[HSE06] interstitial O near the interface of amorphous HfO2 on amorphous In3GaZn2O8, 1.0 Å into the amorphous HfO2 from interface 1, bonded to 1 In + 2 O at charge +2, bonded to 1 Hf + 1 In + 1 Zn at charge -2 (remark: one site in one model; this method missed its lab check): isotropic 17O hyperfine splitting constant of the atom bearing the most spin density, in the +1 charge state = -52.8 MHz
[PBEsol] polar orthorhombic (Pca21) Hf0.5Zr0.5O2 with La on 6.25% of the cation sites and compensating vacancies on 1.56% of the O sites, (111) film at +3% biaxial strain, one quasi-random Hf15Zr15La2O63 cell (remark: not checked against measurements): unit-cell parameter a = 5.332 Å, b = 5.130 Å, c = 5.144 Å
[rev-vdW-DF2] interstitial In inside the layer in free-standing monolayer InSe (remark: the same atoms are lower as another defect; not checked against measurements): binding energy of the free neutral atom to the sheet (positive if bound) = 0.09 eV
[harmonic transition-state theory on rev-vdW-DF2] Mo(110) surface reaction step Al(CH3)2(s) + MoO2F2(s) → Al(CH3)2F(s) + MoO2F(s), with (s) denoting an adsorbed surface species (remark: this method missed its lab check on barriers; only an estimate, as no saddle converged): base-10 logarithm of the per-site forward rate constant in s⁻¹ at 200 °C and unit coverages = 8.7, base-10 logarithm of the per-site forward rate constant in s⁻¹ at 300 °C and unit coverages = 9.3, base-10 logarithm of the per-site forward rate constant in s⁻¹ at 400 °C and unit coverages = 9.8
[PBE0-D3(BJ)//ωB97X-D3(BJ)] the gas-phase dissociative ionization e⁻ + CF3SH → CF2SH + F⁺ + 2 e⁻, parent molecule: trifluoromethanethiol (remark: not checked against measurements): thermochemical threshold Eth(0 K) = 22.44 eV
[PBEsol ΔSCF on r2SCAN+rVV10 geometries] SiO2(101) (α-cristobalite, single SiOH: 4.9 nm⁻²), C atom (in C3H7Cl3MoO; bonded to H, O and 2 C) of the adsorbed product of the step O-MoCl4* + iPrOH → O-MoCl3(OiPr)* + HCl (earlier: MoCl5 binds at O-H and loses Cl as HCl), coverage = 0.61/nm2 (remark: not checked against measurements; the product may have lower forms): core-level C 1s binding-energy shift (relative to C bonded to H, O and 2 C in gaseous iPrOH) = 0.07 eV
[PBE0-D3(BJ)] gas-phase reaction GaH2(NH2) → GaH(NH2) + H (remark: not checked against measurements): BDE_298 = 330.0 kJ mol⁻¹, reaction entropy ΔSr (298 K, 1 bar) = 125 J/(mol K)
[PBE0-D3(BJ)//ωB97X-D3(BJ)] gas-phase dissociative electron attachment e⁻ + c-Si5H10 → H9Si5 (SMILES [SiH]1[SiH2][SiH2][SiH2][SiH2]1) + H⁻, parent molecule: cyclopentasilane (remark: not checked against measurements): thermochemical threshold Eth(0 K) = 2.87 eV
[optB86b-vdW] 4-layer stack of BN in Ab Bc Ca Bc stacking, stacking notation starts at the bottom, capitals mark anions (remark: not checked against measurements): valence band maximum with respect to the top-surface vacuum level = -5.862 eV, conduction band edge with respect to the vacuum level above the slab = -1.704 eV
[r2SCAN+rVV10] uncovered Ir(111) surface, etch step CCl4(g) → CCl (on 1 Ir) + Cl (on 1 Ir) + 2 Cl (each on 3 Ir) (CCl4 breaking its C-Cl bond), simulation cell with a 1.02 nm² cross-section parallel to the surface (remark: a structure isn't fully relaxed): ZPE correction to the activation energy from the adsorbed state = -0.03 eV, ZPE correction to the transition-state energy (vs. separated reactants) = -0.03 eV
[r2SCAN ΔSCF on r2SCAN+rVV10 geometries] NH2/NH-terminated β-Si3N4(0001) with 6.0 NH2 nm⁻² and 6.0 NH nm⁻², Cl atom (in Cl4H5HfN3Ta; bonded to Ta; Cl-Ta 2.42 Å; one of 3 alike) of the adsorbed product of the step Hf-N-H* + TaCl5 → Hf-N-TaCl4* + HCl (earlier: HfCl4 binds at N-H and loses Cl as HCl, then NH3 replaces the grafted group's Cl with NH2, releasing HCl (three times)), coverage = 0.67/nm2 (remark: its lab check passed, but had no case like this; the product may have lower forms): Cl 2p3/2 BE (vs. E_vac of the adsorbate-free surface, one-point calibration to experiment) = 201.97 eV
[r2SCAN on r2SCAN+rVV10 geometries] bare (111)-oriented copper surface, Cl atom (bonded to 3 Cu of the surface; one of 2 alike) of reacted InCl3 (split into ClIn (on Cu) and 2 × Cl (on Cu)), coverage = 1.14/nm2 (remark: other products may be lower): atoms-in-molecules (AIM) charge on Cl in the ground state = -0.54 e, Bader atomic charge q(Cl) in the core-hole final state, hole charge counted = -0.02 e, extra electrons in the adsorbate's Bader volumes with the core hole relative to the ground state (overestimate of charge transfer) = 0.57
[r2SCAN (VASP)] Ga1 P1 (F-43m), yttrium on a gallium site at an antiphase domain boundary lying on (110), after in-plane rigid-body translation from the ideal configuration, in the 0 charge state (remark: not checked against measurements; the reference site may not be converged): ΔE_seg (site adjacent to the fault plane, nearest position, negative = segregation favored) = 0.722 eV, minimum segregation energy among sites near the fault, negative if attractive = -0.284 eV
[PBE0-D3(BJ)//ωB97X-D3(BJ)] gas-phase DEA channel SiF3(OAc) + e⁻ → SiF3 + OAc⁻ (remark: not checked against measurements): thermochemical threshold Eth(0 K) = 2.05 eV
[r2SCAN+rVV10] β-Ga2O3(010) slab with a fluorinated surface holding 11.6 F per nm², ligand transfer F* + Al(CH3)3 → CH3* + AlF(CH3)2, which hands CH3 to a top Ga atom (originally bonded to 3 F and 2 O; already with 2 CH3 in place of as many F; already 2.8 Å from its original site), simulation cell with a 1.37 nm² cross-section parallel to the surface (remark: not checked against measurements; a surface atom is also pulled from its site; other bonds change too; the surface is metastable, as it has a lower form): energy change of reaction, separated reactants to products after desorption = -0.07 eV, desorption energy of the volatile product = 1.41 eV
[transition-state theory on r2SCAN+rVV10 (no better than guessing on published processes)] disordered RuO2 layer on Ru(0001), with 3.8 OH per nm² (a model of ruthenium's native oxide) versus amorphous SiO2 with 4.1 OH per nm², initial uptake of HfCl4 after the inhibitor bis(dimethylamino)dimethylsilane (100 Pa; a full layer wherever it stays), gas-phase precursor at a pressure of 10 Pa (remark: this method missed its lab check on sticking probabilities; first steps on ideal surfaces, not a film's selectivity; one patch of a glass that a learned potential made; the limits are for a further step that takes 1 s or no time; the slab has a lower form; this approach missed its lab check on selectivity; uptake on SiO2 is rough; uptake on oxidised Ru is rough): lower-bound log₁₀ uptake-rate ratio, oxidised Ru/SiO2, at 250 °C = -0.8, lower-bound log₁₀ uptake-rate ratio, oxidised Ru/SiO2, at 350 °C = -3.1, upper bound of the log10 uptake-rate ratio of oxidised Ru to SiO2 at 250 °C = 0.2, upper bound of the log10 uptake-rate ratio of oxidised Ru to SiO2 at 350 °C = 0.7
[HISS] silicon dangling bond back-bonded to three nitrogen atoms near the interface of Si3N4 on polar Al0.25Ga0.75N faces, 5.1 Å into the amorphous Si3N4 from interface 2, the N face, (000-1), of Al0.25Ga0.75N against Si3N4, total charge +1, reaction: Si-H + H on an anion → bare Si + H2 (remark: one path at one site in one model; the H2 is bound to the site; the reactants have a lower arrangement; not checked against measurements): energy barrier from the initial state to the transition state = 2.04 eV, energy difference between final and initial states, E_f − Ei = 1.37 eV
[HISS] Si, iron–hydrogen defect pair (Fe_{i}–H_{i}), total magnetic moment 3 μB for q = +2 and 2 μB for q = +1, metastable configuration at q = +2 (remark: this method missed its lab check): (+2/+1) thermodynamic transition level above the valence band edge = 0.40 eV, (+2/+1) thermodynamic transition level below the conduction band edge = 1.02 eV
[r2SCAN+rVV10] TiO2 in the anatase structure, pseudomorphic (001) layer, biaxial strain ε∥ = -2%, I41/amd, indexed on the ideal anatase cell with b ≥ a (remark: not checked against measurements): cell parameter a = 3.699 Å, lattice constant b = 3.699 Å, lattice constant c = 9.834 Å, volume per f.u. = 33.64 Å^3
[r2SCAN+rVV10] 1T-HfS2 (P-3m1), P on S's site (remark: this charge state isn't settled): m_loc(P), q = 0, PAW-sphere projection = 0.28 μB
[ωB97M-V//ωB97X-D3(BJ)] gaseous Sr(O2CH), name: (formato)strontium: energy change on structural relaxation of the cation after vertical ionization = -0.12 eV, anion relaxation energy (E_relaxed − E_neutral geometry) = -0.04 eV
[r2SCAN ΔSCF on r2SCAN+rVV10 geometries] bare RuAl(110), surface Ru atom (bonded to 6 Al and 4 Ru, and to Cl of the adsorbate; level with the adsorbate-free surface's top heavy atom; one of 3 alike) beside reacted WCl6 (split into Cl4W (on Al and Ru) and 2 × Cl (on Al and Ru)), coverage 1.00 per nm² (remark: its lab check passed, but had no case like this; its calibration, in a metal, may not carry over; other products may be lower): EB(Ru 3d5/2) (EF = 0, calibrated to one experimental line) = 278.68 eV
[rev-vdW-DF2] Langmuir–Hinshelwood step cyclo[C(CC)CHCHC(CH)CHCH](a) + O(a) → cyclo[C(C)CHCHC(CC)CHCH](a) + OH(a) over Ru(0001) (remark: this method missed its lab check): reaction barrier referenced to the separately adsorbed reactants = 1.51 eV
[r2SCAN+rVV10] Ni on Se's site in free-standing monolayer 2H-MoSe2 (remark: a lower bound, as the guest's own compounds aren't counted; not checked against measurements): formation energy in charge state 0, Mo-rich conditions, with Ni in equilibrium with fcc Ni = 2.43 eV, formation energy in charge state 0, Se-rich conditions, with Ni in equilibrium with fcc Ni = 3.46 eV